{"formula": "Ca2Zn2P2Te", "sg": "R3m", "xc": "r2SCAN+rVV10", "net magnetization [Bohr magnetons per atom]": 0.00}
{"formula": "Co2IBr5", "sg": "P41212", "xc": "a learned potential, harmonic, on a structure that the potential relaxed and DFT didn't", "frequency of the softest zone-centre optic mode with a machine-learning interatomic potential (negative when imaginary) [1/cm]": 33, "highest Γ-point phonon frequency without LO-TO splitting (machine-learning potential) [1/cm]": 303, "lowest phonon frequency at cell-doubling wavevectors from a machine-learning potential (negative if imaginary) [1/cm]": 20, "most negative phonon frequency (MLIP, 0 if no imaginary modes) [1/cm]": 0, "highest phonon frequency from a machine-learned interatomic potential [1/cm]": 303, "mean phonon frequency ⟨ω⟩ (MLIP) [1/cm]": 162}
{"formula": "Ga3Cu4Hf", "sg": "P4/mmm", "xc": "r²SCAN", "net magnetization [Bohr magnetons per atom]": 0.00}
{"formula": "LiAgPb2F6", "sg": "P21/c", "xc": "r²SCAN", "heat of formation [eV atom⁻¹]": -2.36}
{"formula": "Co2SrH6", "sg": "P-31m", "xc": "r²SCAN", "mean atomic volume [Å³ per atom]": 9.1}
{"formula": "Ni4P7", "sg": "R3", "xc": "r²SCAN", "mean atomic volume [Å³ per atom]": 14.4}
{"formula": "Sn5Cs4", "sg": "I4mm", "xc": "r²SCAN", "mean atomic volume [Å³ per atom]": 49.8}
{"formula": "Y3Sb", "sg": "Pm-3m", "xc": "GGA-PBE", "net magnetization [Bohr magnetons per atom]": 0.00}
{"formula": "dicalcium ruthenate", "sg": "Pbca", "xc": "r²SCAN", "density ρ [g/cm³]": 4.56, "energy relative to competing phases [meV per atom]": 21, "atomization energy per atom [eV atom⁻¹]": 5.50}
{"formula": "Sr2CrNbO6", "sg": "I4/m", "xc": "r²SCAN", "decomposition energy per O2 released [eV per molecule]": 9.34, "first-step weight loss due to O2 release [%]": 5.8}
{"formula": "CrMoO3", "sg": "R3c", "xc": "r2SCAN+U", "density ρ [g/cm³]": 6.00, "energy relative to competing phases [meV per atom]": 34}
{"formula": "Pb3Pd2CoY3", "sg": "P-62m", "xc": "r²SCAN", "density ρ [g/cm³]": 9.84, "energy relative to competing phases [meV per atom]": 52, "atomization energy per atom [eV atom⁻¹]": 4.39, "density of states at the Fermi level [per eV per atom]": 0.40}